Calculated properties

Ru₂TbGeC (Cmcm) / PET-OMat-S (machine-learned potential) (remark: without LO-TO splitting) / highest zone-center phonon frequency: 900 cm⁻¹
Cd4Hg2SeSTe4 (C222), +1% biaxial strain in the (001) plane, other dimensions held / r2SCAN / energy relative to the unstrained cell: 1.583 meV/atom / mean in-plane stress, positive in tension: 0.907 GPa
KLiCrO4 (I-4), -1% biaxial strain in the (001) plane / PBEsol (remark: doubtful) / mean electron effective mass: 4.99 electron masses
Ti₄SrBa₃O₁₀ (I4/mmm) / PBEsol (remark: without LO-TO splitting) / highest zone-center phonon frequency: 673 cm⁻¹
Al₂InTlPo₄ (P4/mcc) / r2SCAN (remark: doubtful: the gap is so narrow that the bands may be inverted) / hole mass (harmonic mean over directions): 0.369 m_e
WLiKO₄ (I4̄) / HSE03 / theoretical smallest direct gap: 6.158 eV
AgCu₅Se (P4/mmm) / SevenNet-0 (machine-learned potential) / volume: 15 Å³ per atom
HfIn₂Se₃ (P2₁/m) / SOGGA11-X / theoretical band gap: 1.9 eV
TlPt₆Cr (P4/mmm) / LDA / density of states within about 0.2 eV of the Fermi level: 1.128 states/eV per atom / spin polarisation near the Fermi level: 49.86 % / largest spin moment on one atom: 2.193 μB
Au₂Rb₅KBr₄ (C2/m) / PBEsol / shear modulus (Hill average): 6.38 GPa / Young's modulus (Hill average): 16.47 GPa / Poisson's ratio (Hill average): 0.290 / longitudinal speed of sound in a polycrystal: 2.285 km/s / transverse speed of sound in a polycrystal: 1.243 km/s
ULa2O6 (P-3m1) / MS0 / volume: 14 Å³ per atom
TaTi₄C₅ (I4/m), cell parameters taken from Zr₄TaC₅ / PBEsol / density of states within about 0.2 eV of the Fermi level: 0.269 states/eV per atom / shear modulus (Hill average): 113.9 GPa / Young's modulus (Hill average): 255.6 GPa / elastic constant C11: 239.2 GPa / elastic constant C12: 33.29 GPa / elastic constant C13: 63.58 GPa
Ta₂FeBa₃O₉ (P3̄m1), (0001)-plane biaxial strain: +3% / CHGNet 0.3.0 (machine-learned potential) / volume: 15 Å³ per atom
Hf3V2C3N2 (I4/mmm), on the lattice of Hf3Nb2C3N2 / PBEsol+DMFT / largest lasting moment of a d shell in the paramagnet: 0.354 μB / largest instantaneous moment of a d shell: 1.819 μB / mass enhancement of the quasiparticles: 1.298
Ni₂Fe (P3̄m1) / PBEsol / volume: 11 Å³ per atom
PbNiY (P6₃/mmc) / SevenNet-0 (machine-learned potential) / elastic constant C44: 27.17 GPa / Poisson's ratio (Hill average): 0.388 / longitudinal speed of sound in a polycrystal: 3.365 km/s / transverse speed of sound in a polycrystal: 1.441 km/s / elastic Debye temperature: 172.6 K
PbCrF6 (I4/m) / HSE06 / theoretical band gap: 2.7 eV
Ta₃C₄ (Immm), cell parameters taken from Ta₃B₄ / PBEsol (remark: doubtful: a control may not isolate what it is meant to, or may not be quite as described) / density of states within about 0.2 eV of the Fermi level: 0.387 states/eV per atom
Mg2HfZrN4 (P2/m), +2% biaxial strain in the (001) plane, other dimensions held / MGGAC / hole mass (harmonic mean over directions): 0.507 m_e
AuV₈ (I4/mmm), ε_[001] = +2%, uniaxial / r2SCAN / volume: 14 Å³ per atom
VRb₂Br₅ (I4mm) / PBEsol+SOC / largest spin moment on one atom: 1.886 μB / largest orbital moment on one atom, in size: 0.180 μB
GaNbO4 (C2/m), +0.75% uniaxial strain along [100] / HSE06 / theoretical smallest direct gap: 5.546 eV / energy relative to the unstrained cell: 0.371 meV/atom / uniaxial stress, positive in tension: 1.280 GPa
CS₁₄ (R3̄m), at 1 GPa / rVV10 / hole mass (harmonic mean over directions): 3.035 m_e
Co₅Zr (F4̄3m) / PBEsol / formation energy: -0.1 eV per atom